Simulation summary

compound; system; theory; remark; result
pristine Ru(0001); "reaction [C2H5O]* + RuCp2 → C5H5* + [C2H5O]Ru(C5H5) (RuCp2 = bis(cyclopentadienyl)ruthenium) at a full inhibitor layer of ethanol (bound by EtOH → C2H5O* + ½ H2; 5.7 per nm²), less one molecule per cell,, 1.57 nm² periodic slab, gas held at 10 Pa"; transition-state theory on optB88-vdW//r2SCAN+rVV10; "not checked against measurements; a lower path may exist; an inhibitor lifts off the surface, over an unknown barrier; from a constrained structure, not a true saddle; the separated products may be too high; with estimated vibrations"; "log10(r_net / s⁻¹) per site at 150 °C, competing reactions neglected -15.2; log10(r_net / s⁻¹) per site at 250 °C, competing reactions neglected -12.4; log10(r_net / s⁻¹) per site at 350 °C, competing reactions neglected -10.4"
non-crystalline SiO2 with 4.1 surface OH groups per square nanometer; "reaction O-H* + Ta(NMe2)5 → O-Ta(NMe2)4* + HNMe2 (Ta(NMe2)5 = pentakis(dimethylamido)tantalum) at a full inhibitor layer of (dimethylamino)trimethylsilane (bound by SiMe3(NMe2) + H* → SiC3H9* + C2H7N; 2.8 per nm²), 1.45 nm² periodic slab, gas held at 10 Pa"; transition-state theory on rev-vdW-DF2//r2SCAN+rVV10; "not checked against measurements; a higher saddle may lie on the way; one patch of a glass that a learned potential made; the slab has a lower form; with estimated vibrations"; "log10(r_net / s⁻¹) per site at 150 °C, competing reactions neglected -40.3; log10(r_net / s⁻¹) per site at 250 °C, competing reactions neglected -33.4; log10(r_net / s⁻¹) per site at 350 °C, competing reactions neglected -28.7"
amorphous HfO2 with 6.7 OH per nm²; reaction O-H* + Hf(OtBu)4 → O-Hf(OtBu)3* + tBuOH (Hf(OtBu)4 = tetrakis(tert-butoxo)hafnium), 2.39 nm² cell, gas at 10 Pa; transition-state theory on r2SCAN+rVV10; "this method missed its lab check on sticking probabilities; includes a surface proton's move; one patch of a glass that a learned potential made"; "log10(r_net / s⁻¹) per site at 150 °C, competing reactions neglected 4.1; log10(r_net / s⁻¹) per site at 250 °C, competing reactions neglected 4.0; log10(r_net / s⁻¹) per site at 350 °C, competing reactions neglected 4.0; log10(r_net / s⁻¹) per site at 450 °C, competing reactions neglected 4.0"
pristine W(110); "reaction Ru(EtCp)2 → C14H17Ru* + H* (by C-H scission; Ru(EtCp)2 = bis(ethylcyclopentadienyl)ruthenium) at a full inhibitor layer of bis(dimethylamino)dimethylsilane (bound by SiMe2(NMe2)2 → SiC4H12N* + C2H6N*; 1.3 per nm²), less one molecule per cell,, 1.48 nm² periodic slab, gas held at 10 Pa"; transition-state theory on rev-vdW-DF2//r2SCAN+rVV10; "not checked against measurements; assumes that the H is carried off; with estimated vibrations"; "log10(r_net / s⁻¹) per site at 150 °C, competing reactions neglected 4.2; log10(r_net / s⁻¹) per site at 250 °C, competing reactions neglected 4.1; log10(r_net / s⁻¹) per site at 350 °C, competing reactions neglected 4.1"